Within ensemble Monte Carlo (on r2SCAN's valleys corrected by HSE06), Ag2BeGeO4 (space group Pc) (bands: hse06, direction: fastest, kelvin: 600, field: 100, length: 50) is found to have a maximum electron drift velocity (T = 600 K) of 1.823 10⁷ cm/s, an E-field to attain 90% of max. electron velocity (600 K) of 360 kV/cm, a v_drift (electrons, F = 100 kV/cm, T = 600 K) of 0.52 10⁷ cm/s, an average carrier energy for electrons at 600 K under a 100 kV/cm applied field of 0.090 eV, a transient electron drift velocity averaged over the initial 50 nm at 100 kV/cm and 600 K of 0.49 10⁷ cm/s and a Monte Carlo electron mobility along the field at 600 K of 54 cm²/Vs.
Rb2InGe4As7 (space group P2_1/m) (temperature: 300) was studied in Boltzmann equation in r2SCAN+rVV10, where its orientation-averaged phonon thermal conductivity at 300 K from r²SCAN Boltzmann transport calculations equals 1.95 W/(m·K), its lowest directional κ_L at 300 K (r2SCAN+vdW) equals 0.40 W/(m·K), its κ_L,max/κ_L,min (r2SCAN+vdW, 300 K) equals 11.16, its mean phonon Γ/ω (r2SCAN+vdW, 300 K) equals 1.1 % and its fraction of the phonon thermal conductivity carried by interband tunneling at 300 K (r2SCAN BTE) equals 6.00 %.
Within HSE06 hybrid DFT, InPS4 (space group I-4) is found to have a high-frequency relative permittivity of 4.76, a frequency of the softest optical mode at the Brillouin-zone center of 81 cm^-1 and a highest optical phonon frequency for q → 0 including the nonanalytic term of 594 cm^-1.
Within G0W0@r2SCAN (with r2SCAN's spin-orbit coupling added), TiNb3O6 (space group R-3) is found to have a computed E_g^dir (G0W0+SOC) of 1.38 eV and a computed G0W0+SOC direct–fundamental gap difference of 0.14 eV.
Within G0W0@r2SCAN, PbTi2O6 (space group C2/m) is found to have an electron complexity factor (G0W0) of 1.2, a smallest principal electron effective mass (G₀W₀) of 0.42 m0, a G₀W₀ conduction-band effective mass in the heavy-mass direction of 1.53 m0, an assured N_v*K* for electrons from one-shot GW of 1.2 and an assured electron density-of-states effective mass (G0W0) of 0.78 m0.
Within r2SCAN meta-GGA, the Li4SrPt(201) surface (space group Pmma) is found to have an E_surf of 0.50 J m-2.
BaNb7O9 (space group P4/mmm) (gap: HSE06) was studied in r2SCAN, with independent particles, where its thickness needed to block 193 nm light to OD 3 equals 73 nm, its film refractive index at 193 nm equals 1.70 and its film extinction coefficient at 193 nm equals 1.48.
Within r2SCAN+rVV10, CsAu3Te3 (space group Pm-3n) is found to have an atomic volume of 32.3 Å³ per atom.
Within r2SCAN+rVV10, Ta2Mo2O11 (space group R-3m) is found to have a ΣI_IR/V (770–1250 cm⁻¹) of 20.45 km/mol per Å³.
Within the Boltzmann equation for a metal (on r2SCAN's electron-phonon coupling, with PBEsol's spin-orbit correction), Hf3Si2 (space group P4/mbm) is found to have a r2SCAN electron mean free path at 300 K, including any spin-orbit correction of 4.3 nm, a ρ_ph(300 K) of 38.05 micro-ohm cm, a line resistivity at 8 nm linewidth and 300 K (square cross-section, r2SCAN with any spin-orbit coupling correction) of 44.2 micro-ohm cm, an electron transport relaxation time τ_tr at 300 K (Drude model, r2SCAN, incl. any SOC correction) of 10.8 fs, a ratio of worst-direction to best-direction resistivity in r2SCAN, after any SOC correction of 1.35 and a lowest principal value of ρ_e-ph at 300 K from r2SCAN with any correction for spin-orbit interaction of 31.44 micro-ohm cm.
Gd3AlO6 (space group Cmc2_1) was studied in r2SCAN+rVV10, where its bulk modulus equals 152 GPa.
Within r2SCAN+U, Li4V7O12 (space group P21) (remark: the magnetic order is undecided) is found to have a max. atomic moment of 1.86 μB, a saturation magnetization of 0.00 T and a FM stabilisation energy against the most favourable competing order of -75 meV per magnetic atom.
Na5GaGe2 (space group P21/m) was studied in HSE06 hybrid DFT, where its computed minimum direct band gap equals 0.99 eV.
NdRh3B2 (space group P6/mmm) was studied in r2SCAN meta-GGA, where its G equals 97 GPa and its elastic modulus (E) equals 254 GPa.
Cs2ZnI4 (space group Pnma) was studied in Boltzmann equation in r2SCAN, where its average frequency-normalised phonon linewidth at 300 K (Boltzmann transport, r2SCAN) equals 51.40 %.
LaIr3 (space group R-3m) was studied in r2SCAN meta-GGA, where its median-to-maximum ratio of the plasma frequencies along the three principal axes equals 0.96, its fraction of incident solar radiation absorbed by a flat surface equals 36 %, its light transmittance τ_v of a layer of thickness 10 nm under daylight illumination equals 15 %, its Q_LSP (−ε′/ε″) at 633 nm equals 0.21, its reflectance at 633 nm equals 66 % and its reflectivity difference ΔR between polarisations at λ = 633 nm equals 5 points.